Computed values

In2GaTe3 [P-3m1], +2% biaxial strain in the (0001) plane, other dimensions held by DFT (r2SCAN) -> electronic density of states near the Fermi level (within about 0.2 eV) 0.396 states/eV per atom, isotropically averaged Drude plasma energy 4.637 eV, basal-plane Drude plasma energy ħω_p 4.588 eV, direction-averaged ρλ 18.72 10⁻¹⁶ Ω m², in-plane ρ_0 × λ (⊥ c) 18.80 10⁻¹⁶ Ω m², ρλ figure of merit for c-axis transport 18.56 10⁻¹⁶ Ω m²
WMo3N4 [P3m1] by HISS+SOC (remark: doubtful: the cell isn't fully relaxed) -> electronic density of states near the Fermi level (within about 0.2 eV) 0.438 states/eV per atom
Lu2SbTe [No. 160], fixed Y2SbTe cell by optB88-vdW -> electronic density of states near the Fermi level (within about 0.2 eV) 0.615 states/eV per atom, average Fermi velocity 3.402 10⁵ m/s
Zr3Ti3Ge2As [No. 189], (0001) biaxial strain, ε = -1% by DFT-PBEsol -> electronic density of states near the Fermi level (within about 0.2 eV) 0.379 states/eV per atom, E_strained − E_unstrained 2.704 meV atom⁻¹, mean in-plane stress (negative in compression) -2.269 GPa
Cr3Ge (chromium germanide) [No. 223], (111) biaxial strain, ε = -3% by WC -> electronic density of states near the Fermi level (within about 0.2 eV) 0.735 states/eV per atom
ZrTi2C (zirconium titanium carbide) [No. 65] by hybrid DFT (HSE06) -> electronic density of states near the Fermi level (within about 0.2 eV) 0.552 states/eV per atom, average Fermi velocity 3.965 10⁵ m/s
LaAuInGa2 intermetallic [No. 44] by LDA (VWN) -> electronic density of states near the Fermi level (within about 0.2 eV) 0.306 states/eV per atom
Hf3TiCN3 [No. 221] by DFT-PBEsol -> electronic density of states near the Fermi level (within about 0.2 eV) 0.354 states/eV per atom, Hill-averaged shear modulus G_H 184.6 GPa, Hill-averaged Young's modulus 452.1 GPa, elastic modulus C11 580.9 GPa, elastic modulus C12 120.1 GPa, elastic modulus C44 159.1 GPa
Ru2MnGa intermetallic [No. 225], fixed Co2MnGa cell by r2SCAN+rVV10 -> electronic density of states near the Fermi level (within about 0.2 eV) 0.260 states/eV per atom, average Fermi velocity 4.321 10⁵ m/s, spin polarization ratio near the Fermi energy 65.81 %, largest atomic spin magnetic moment 2.503 μ_B
Gd2ScInO (gadolinium scandium indium oxide) [No. 123] by hybrid DFT (HSE06) (remark: not the ground state) -> electronic density of states near the Fermi level (within about 0.2 eV) 0.231 states/eV per atom, spin polarization ratio near the Fermi energy -4.84 %, largest atomic spin magnetic moment 7.103 μ_B
Ir2CuGa [Fm-3m] by MS0 -> electronic density of states near the Fermi level (within about 0.2 eV) 0.982 states/eV per atom, average Fermi velocity 3.802 10⁵ m/s
IrPtAl2 intermetallic [No. 225] by optB88-vdW -> electronic density of states near the Fermi level (within about 0.2 eV) 0.588 states/eV per atom, average Fermi velocity 5.283 10⁵ m/s
HfZrPd2Cu2Al2 [No. 115] by hybrid DFT (HSE06) -> electronic density of states near the Fermi level (within about 0.2 eV) 0.277 states/eV per atom
HfSnTe4 (hafnium tin telluride) [No. 12] by HSE06+D3(BJ) (remark: doubtful) -> electronic density of states near the Fermi level (within about 0.2 eV) 0.323 states/eV per atom
Cu2Al [Cmmm] by DFT-PBEsol -> electronic density of states near the Fermi level (within about 0.2 eV) 0.251 states/eV per atom
MoAu [P21/m] by DFT-PBEsol (remark: doubtful) -> electronic density of states near the Fermi level (within about 0.2 eV) 0.544 states/eV per atom